Calculated properties

## monoclinic HfO2 [P2_1/c, #14], pair made of a substitutional F impurity at the O site and a substitutional Ba impurity at the Hf site (F_O–Ba_Hf), charge -3, on the O site with 3 Hf at 2.04 to 2.14 Å, atom: F with 2 Hf at 2.04 to 2.28 Å, 3 O at 2.26 to 2.58 Å and 1 Ba at 2.51 Å, part of the defect
PBEsol ΔSCF on r²SCAN geometries results
remark: such values missed their lab check, which had only other elements
F 1s core-level binding energy shift relative to substitutional F on the O site in charge state +1: -1.77 eV